We ran PBE on the (010) surface of VNbS4 (space group Cmmm) (8.3 Å film) (remark: doubtful: it includes the strain energy of another functional's geometry) and found that its specific surface energy is 0.2 J/m2. We ran MEAM (force field) on the (110) surface of Mo (space group Im-3m) (8.9 Å film) and found that its specific surface energy is 2.8 J/m2. Experimentally, Mo (Im-3m) has a mean surface energy of 1.96 J/m² (solid-vapor, at the melting point). We ran PET-MAD-S 1.6+D3(BJ) (machine-learned potential) on the (11-20) face of InN (indium mononitride) (7.1 Å film) and found that its specific surface energy is 1.6 J/m2. We ran LDA on the (0 0 1) face of monteponite (cadmium monoxide) (4.7 Å film) and found that its specific surface energy is 0.9 J/m2. Experimentally, CdO (Fm-3m) has a mean surface energy of 0.5 J/m² (rough surface enthalpy from heat of dissolution of powder, heat of solution calorimetry). When Zr2HfN3(0 0 1) surface (space group I4/mmm) (6.9 Å film) is calculated with r2SCAN (remark: doubtful: it includes the strain energy of another functional's geometry), the specific surface energy is 1.7 J/m2. When M-type lutetium orthotantalate(0 1 0) surface (space group C2/c) (10.9 Å film) is calculated with SevenNet-0 (machine-learned potential), the specific surface energy is 1.3 J/m2. We ran SevenNet-l3i5 (machine-learned potential) on ilmenite-type magnesium metagermanate(11-20) surface (9.9 Å film) and found that its specific surface energy is 1.3 J/m2. When the (110) surface of Mg4ZnO5 (space group I4/mmm) (6.3 Å film) is calculated with MACE-MPA-0+D3(BJ) (machine-learned potential), the specific surface energy is 1.2 J/m2.